Calculated properties

Crystal  Symmetry  Functional  Remark  Energy relative to the composition-weighted average of WCoNiSi3 and WIrNiSi3 in their Pmm2 forms [meV atom⁻¹]
W2CoIrNi2Si6  Fmm2  rVV10  doubtful: it includes the strain energy of another functional's geometry  1.794